According to PET-MAD-S 1.6 (machine-learned potential), tetragonal FrRbK₂OI₂ (I4mm) has a cell volume per atom of 41 Å3/atom. According to AM05, orthorhombic V₄NiGa (Cmmm) (remark: doubtful: it includes the strain energy of another functional's geometry) has an E_f of -0.1 eV per atom. According to GGA-PBEsol, cubic ordered MgS₀.₂₅Se₀.₇₅ (Pm3̄m) (uniaxially strained by -0.8% along [110]) (remark: doubtful: the k-mesh, or the interpolation on it, may be too coarse) has an average lattice thermal conductivity at 300 K of 7.951 W m⁻¹ K⁻¹ and a directionally averaged lattice thermal conductivity at 300 K without isotope scattering of 8.101 W m⁻¹ K⁻¹. At the r²SCAN level, tetragonal Ir₃Pt (P4/mmm) shows a cell volume per atom of 14 Å3/atom. According to HSE, trigonal SrSWO₆ (P3) has an E_f of -2.1 eV per atom. At the GGA-PBEsol level, triclinic In₄S₂Te₃Se (P1) (under biaxial strain of -2% in the (010) plane) shows a lowest Γ-point phonon frequency excluding acoustic modes (imaginary reported as negative) of 30.19 cm-1. According to DD-PBE0, orthorhombic CaZnHf₂O₆ (Imm2) has a calculated band gap Eg of 5.6 eV. According to PBEsol+DMFT, WRh2 (Immm) has a largest persistent d-electron local moment in the paramagnet of 0.067 μB, a maximum instantaneous local moment of a d shell of 1.266 μB and an effective mass enhancement of 1.112. According to HSE, rhombohedral yttrium sesquiselenide (Y₂Se₃) (R3̄c) (constrained to the La₂Se₃ lattice) has a calculated band gap Eg of 2.9 eV. According to SCAN, tetragonal Pb₂TiSnO₆ (P4mm) has a calculated band gap Eg of 2.1 eV. According to GGA-PBEsol, tetragonal Pb₄CdS₃Se₂ (I4mm) has a cell volume per atom of 26 Å3/atom. According to GGA-PBEsol, triclinic MgIn₂SeS₂Te (P1) has a cell volume per atom of 28 Å3/atom.